CdZn3SeTe3 (R3m), at 2 GPa by r²SCAN -> volume 27.6 Å³/atom
Zr3SSeTe4 (P3m1), +2% biaxial strain parallel to (0001), zero out-of-plane strain by rVV10 -> density of states within about 0.2 eV of the Fermi level 0.198 states/eV per atom, energy relative to the unstrained cell 6.585 meV/atom, mean in-plane stress, positive in tension 1.732 GPa
CoAsO<sub>4</sub> (No. 12), at 2 GPa by rVV10 -> volume 10.3 Å³/atom
InZnTlI<sub>2</sub>Br<sub>4</sub> (No. 5) by TM (remark: doubtful: the cell isn't fully relaxed) -> formation energy -0.90 eV/atom
Cd<sub>2</sub>KCsP<sub>2</sub> (No. 164) by r²SCAN -> hole mass (harmonic mean over directions) 0.139 m_e
Nowotny–Juza ZnLiP by LDA -> calculated smallest direct gap 1.765 eV
GaInAg<sub>2</sub>Se<sub>2</sub>Te<sub>2</sub> (No. 5), +1% (001) biaxial strain by r²SCAN -> calculated smallest direct gap 0.621 eV
Hg<sub>2</sub>Cd<sub>4</sub>Se<sub>2</sub>TeS<sub>3</sub> (No. 5), at 4 GPa by PBEsol (remark: without LO-TO splitting) -> highest zone-center phonon 302 cm-1
SnSrLi<sub>2</sub>Te<sub>2</sub>Se<sub>2</sub> (No. 42) by r2SCAN-L -> electron effective mass 0.42 m_e
Ba<sub>3</sub>SiO<sub>5</sub> (No. 140) by optB88-vdW -> calculated band gap 3.61 eV
Al<sub>2</sub>PtNi (No. 123) by GAM -> density of states within about 0.2 eV of the Fermi level 0.403 states/eV per atom, mean Fermi velocity 6.959 10⁵ m/s
Au<sub>2</sub>Pt<sub>3</sub> (No. 166), shear strain of +1.5% between the [11-20] and [0001] directions by MACE-MPA-0 (machine-learned potential) -> lowest optical phonon at the zone centre (negative if imaginary) 31.28 cm⁻¹